Computed values

Formula, Case, Method, Remark, Result
amorphous In-Ga-Zn oxide (In:Ga:Zn = 1:3:6), "O atom (bonded to 1 Ga and 2 Zn; 3.70 Å from the defect) at interstitial H (charge +1; as a hydroxyl; nearest metals Zn at 2.2 Å, Zn at 2.4 Å, Ga at 2.4 Å, In at 2.7 Å and Zn at 2.8 Å)", HSE06 on r²SCAN geometries, such values missed their lab check; a learned potential made the glass, electric quadrupole coupling constant C_Q of the O-17 nucleus 4.22 MHz
amorphous gallium-zinc oxide (5:1 Ga:Zn), "O atom (bonded to 2 Ga and 1 Zn; 3.18 Å from the defect) at an O vacancy (charge 0; the missing O was bonded to 2 Ga and 1 Zn; nearest metals Zn at 1.6 Å, Ga at 1.7 Å, Ga at 1.7 Å, Ga at 3.2 Å and Ga at 3.7 Å)", r2SCAN meta-GGA, such values missed their lab check; a learned potential made the glass, electric quadrupole coupling constant C_Q of the O-17 nucleus 5.90 MHz; quadrupolar asymmetry parameter ηQ 0.68
amorphous In-Ga-Zn-O (In:Ga:Zn = 2:3:1), "O atom (bonded to 2 Ga and 1 Zn; 3.06 Å from the defect) at an O vacancy with one H 3.9 Å away (charge -1; as H on metal; the missing O was bonded to 1 In, 2 Ga and 1 Zn; the metals nearest to the vacant site are Zn at 1.5 Å, Ga at 1.8 Å, Ga at 2.1 Å, Zn at 2.6 Å and In at 3.6 Å)", HSE06 on r²SCAN geometries, "such values missed their lab check; a learned potential made the glass; metals trap two of the electrons, and in HSE06 such forms are almost never as stable as charge +1", electric quadrupole coupling constant C_Q of the O-17 nucleus 5.33 MHz
amorphous indium-gallium oxide (2:1 In:Ga), "O atom (bonded to 3 In and 1 Ga; 3.43 Å from the defect) at an O vacancy holding one H (charge +1; as H on metal; the missing O was bonded to 4 In; nearest metals In at 2.2 Å, In at 2.2 Å, In at 2.5 Å, In at 2.6 Å and Ga at 3.6 Å)", LAK on r²SCAN geometries, such values missed their lab check; a learned potential made the glass, electric quadrupole coupling constant C_Q of the O-17 nucleus -2.13 MHz